Calculations on monoclinic Ga3Al2P4Sb (Cm) with GGA-PBEsol yield a volume of 21.8 Å³ per atom.
Calculations on L12-ordered AgCu3(111) (8.6 Å thick) with DFT-LDA yield a density of states within about 0.2 eV of the Fermi level of 0.262 states/eV per atom.